Calculated properties

B3LYP-D4/C-PCM with no outer waters gives aqueous [YCl(H2O)7]²⁺ (dodecahedral, singlet) a r(Y–Cl) of 2.683 Å, a shortest Y–OH2 bond length of 2.385 Å and a longest Y–O(aqua) distance of 2.445 Å.